DFT results

When the Co + Tc system (two neutral atoms in free space) (head-on approach along the lowest potential curve found, at the stated c.m. energy) is calculated with scalar-relativistic PBE0 (remark: not checked against measurements), the distance of closest approach at 1 eV is 1.722 Å, the distance of closest approach at 3 eV is 1.603 Å, the distance of closest approach at 10 eV is 1.416 Å, the distance of closest approach at 30 eV is 1.227 Å, the distance of closest approach at 100 eV is 1.004 Å and the distance of closest approach at 300 eV is 0.799 Å.
When CH$_{3}$CCH adspecies on the Si termination of C54 TiSi$_{2}$(111) is calculated with detailed balance with unit sticking on RPBE//rev-vdW-DF2 (remark: the same calculation in rev-vdW-DF2 missed its lab check on binding energies), the base-10 logarithm of the desorption rate constant in s⁻¹ at 200 °C is 2.0, the base-10 logarithm of the desorption rate constant in s⁻¹ at 300 °C is 4.7 and the base-10 logarithm of the desorption rate constant in s⁻¹ at 400 °C is 6.6.
We ran r2SCAN+rVV10 on the reaction Si-O + H2O → Si-OH + H-O of one molecule with one Si-O bond in amorphous SiO_x (x = 1.75) in a supercell of composition Si$_{40}$O$_{70}$ (product of attack on a representative 1.62 Å Si–O bond, attacked Si initially coordinated by 4 O, leaving O by 2 Si at 125° to that bond) (remark: the glass is a bond-switching model) and found that its Bader charge on Si at the site of attack is 3.25 e, its net Bader charge on the departing O is -1.48 e, its partial charge (Bader) on the molecule's O is -1.49 e and its QTAIM charge of the transferred H atom is 0.68 e.
When a surface O atom (bonded to Si, and to Hf of the adsorbate; 0.2 Å below the adsorbate-free surface's top heavy atom) beside the adsorbed product of the step O-Hf(C5H5)(NMe2)2* + H → O-Hf(C5H5)(NMe2)(NMeCH2)* + H2 (earlier: HfCp(NMe2)3 binds at O-H and loses NMe2 as HNMe2) on hydroxylated α-cristobalite SiO$_{2}$(101) (single silanols, 4.9 OH/nm²) (coverage 0.61 × 10¹⁴ cm⁻²) is calculated with HSE06 ΔSCF on r2SCAN+rVV10 geometries (remark: its lab check passed, but had no case like this; the product may have lower forms), the binding energy E$_{b}$ of the oxygen 1s level with respect to the vacuum level of the surface without adsorbates (calibrated to one measured line) is 536.51 eV and the O 1s binding energy shift relative to the substrate peak is -1.44 eV.
We ran PBEsol ΔSCF on r2SCAN+rVV10 geometries on a Si atom (in SiH2; bonded to 2 H, and to 3 O of the surface) of reacted SiH2Cl2 (split into SiH2 (on O) and 2 × Cl (on Al)) on bare α-Al2O3(0001) (coverage 0.73 per nm²) (remark: not checked against measurements; other products may be lower) and found that its Si 2p3/2 binding energy shift with respect to Si bound to 2 H and 2 Cl atoms in gaseous SiH$_{2}$Cl$_{2}$ is -2.30 eV.
We ran PBE0-D3(BJ)//ωB97X-D3(BJ) on the gas-phase dissociation GeH2(py) → GeH2 + pyridine (py: pyridine) (remark: not checked against measurements) and found that its bond cleavage energy at 0 K is 1.12 eV.
We ran rev-vdW-DF2 on *HfCl$_{3}$ → *HfCl$_{2}$ + *Cl on the Hf/N-terminated HfN(100) facet (remark: this method puts whole depositions too far uphill; the program warned about an electronic state) and found that its Δ$_{r}$E for separately adsorbed species is -0.12 eV.
We ran ωB97M-V//r2SCAN+rVV10 on the reaction OH* + EtOH → OEt* + H2O (EtOH = ethanol) on hydroxylated monoclinic ZrO2(-111), with 4.5 bridging OH per nm² (1.33 nm² cell) (remark: not checked against measurements) and found that its energy change of reaction from isolated reactants to adsorbed products is -1.38 eV, its reaction energy between isolated reactants and isolated products is -0.09 eV and its energy of desorption of the volatile product is 1.30 eV.
When the Mo + Ru system (two neutral atoms in free space) (most stable electronic state found within the spin-unrestricted approach) is calculated with scalar-relativistic MP2 (remark: less sure, as one determinant describes the pair poorly; unlike r2SCAN's), the N↑ − N↓ at 1.1 Å separation is 2, the N↑ − N↓ at 1.6 Å separation is 0.00 and the N↑ − N↓ at 1.8 Å separation is 0.00.
We ran r2SCAN+rVV10 on a rearranged form of amorphous InGaZnO4 with OH, after adsorbing 6.9 HF per nm² (1.16 nm² cell) (remark: a rebuilt layer, which a real surface needn't reach; one patch of a glass that a learned potential made) and found that its mean net atomic charge (Bader) before modification, surface Zn that gains 1 added F neighbors is 1.34 e, its q_Zn from Bader analysis, averaged over surface Zn with 1 bonded added F, after modification is 1.37 e, its avg. Zn-O back bond length, surface before modification, intact bonds, surface Zn with 1 added F is 2.011 Å and its ⟨d(Zn–O)⟩ of the intact back bonds after modification for surface Zn bonded to 1 of the added F atoms is 1.946 Å.
When interstitial F in a stack of monoclinic HfO$_{2}$(001) sandwiched between TaC(001) electrodes (at interface 1, 2.3 Å away from the last atomic plane of the electrode, 7.5×10¹³ cm⁻²) is calculated with HSE (remark: one site in one model), the Bader charge transfer from defect to electrode, in electrons gained by the electrode is -0.48 and the q$_{B}$(F), the net Bader charge is -0.83 e.
We ran a mean-field microkinetic model on optB88-vdW//rev-vdW-DF2 (worse than guessing on published processes) on three-step thermal ALD of Mo on the Mo(321) surface with sequential Mo(C$_{6}$H$_{6}$)$_{2}$, O$_{3}$ and H$_{2}$ exposures (doses: 10 Pa for 2 s then 100 Pa for 10 s then 100 Pa for 10 s, with 5 s purges) (remark: this model missed its lab check; every site acts as a step edge in the model; the precursor already loosens a ligand as it lands; the model has no sink for the precursor's carbon, so any that stays limits growth; saturation is unsure, as dense layers rebuild the surface; no growth of Mo, with solid MoO2 favoured; that may be false, as this functional puts deposition too far uphill; the lack of growth may be false, as a ligand can't leave in the model) and found that its net Mo loading per cycle at T = 100 °C is 0.00 atoms/nm², its net Mo loading per cycle at T = 200 °C is 0.00 atoms/nm² and its net Mo loading per cycle at T = 300 °C is 0.00 atoms/nm².